First-principles data

PBEsol gives anatase TiO2 with 2 In for Ti and 2 Sb for Ti in 8 formula units (lowest arrangement found, stress-free, space group P2221, the ideal anatase cell's axes a ≤ b, single domain at 0 K and fixed strain) (remark: the same calculation in r2SCAN+rVV10 missed its lab check) a mean static permittivity of 20.3, a static permittivity along a of 21.6, a static permittivity along b of 21.6 and a static permittivity along c of 17.6.
r²SCAN gives the polar orthorhombic Pca2_1 phase of ZrO<sub>2</sub> with 12.5% of its cations replaced by Y clustered on neighbouring sites and 3.12% of its O sites vacant for charge compensation (stress-free, Zr28Y4O62 cell) (remark: the polar phase is strongly distorted) a mean static permittivity (at fixed strain) of 28.9, a mean optical permittivity of 4.85, a static permittivity along the long axis a (at fixed strain) of 23.2, a static permittivity along b (at fixed strain) of 28.7 and a static permittivity along the polar axis c (at fixed strain) of 34.9.
PBEsol gives polar orthorhombic (Pca21) ZrO2 with Sm on 6.25% of the cation sites and compensating vacancies on 1.56% of the O sites (stress-free, one quasi-random Zr30Sm2O63 cell) a mean static permittivity (at fixed strain) of 26.9, a static permittivity along the long axis a (at fixed strain) of 22.7, a static permittivity along b (at fixed strain) of 28.7 and a static permittivity along the polar axis c (at fixed strain) of 29.5.
r²SCAN predicts that polar orthorhombic HfO<sub>2</sub> (space group Pca2₁) ((111) film at 0% biaxial strain) (remark: not checked against measurements) has a mean static permittivity (at fixed strain) of 21.6, a static permittivity normal to the film (at fixed strain) of 21.7, a mean optical permittivity of 4.71, a static permittivity along the long axis a (at fixed strain) of 19.2, a static permittivity along b (at fixed strain) of 23.7 and a static permittivity along the polar axis c (at fixed strain) of 22.0.
PBEsol predicts that MgO in the rock-salt structure with Ca occupying 8 of the 16 Mg sites in the cell (one quasi-random cell, stress-free, space group P1, pseudocubic axes a ≤ b ≤ c, single domain at 0 K and fixed strain) (remark: the same calculation in r2SCAN+rVV10 missed its lab check; r2SCAN+rVV10 misses the rise in permittivity seen in real (Be,Mg)O films) has a mean static permittivity of 24.4, a static permittivity along a of 27.5, a static permittivity along b of 22.2 and a static permittivity along c of 23.6.
LDA predicts that monoclinic (P21/c) HfO2 with Ca on 3.12% of the cation sites and compensating vacancies on 1.56% of the O sites (clamped to the polar phase's (111) plane at +2% biaxial strain, in its own lowest orientation, one quasi-random Hf31CaO63 cell) (remark: not checked against measurements) has a mean static permittivity (at fixed strain) of 18.2, a static permittivity normal to the film (at fixed strain, with its long axis at about 55° to the film's normal, its twofold axis at about 55° to the film's normal and the normal within its obtuse angle) of 19.1, a mean optical permittivity of 5.07, a lowest principal static permittivity (at fixed strain) of 15.3, a middle principal static permittivity (at fixed strain) of 19.3 and a highest principal static permittivity (at fixed strain) of 19.8.
PBEsol gives rutile TiO<sub>2</sub> with 1 Ti replaced by Sn in a supercell of 8 formula units ((001) film at -2% biaxial strain, space group C2/m, the ideal rutile cell's axes a ≤ b, single domain at 0 K and fixed strain) (remark: the same calculation in r2SCAN+rVV10 missed its lab check; a very soft mode makes the permittivity uncertain normal to the film; functionals disagree over twofold along one direction; functionals give different space groups; undoped rutile TiO2 comes out much too soft) a mean static permittivity of 357, a static permittivity normal to the film of 390, a static permittivity along a of 341, a static permittivity along b of 341 and a static permittivity along c of 390.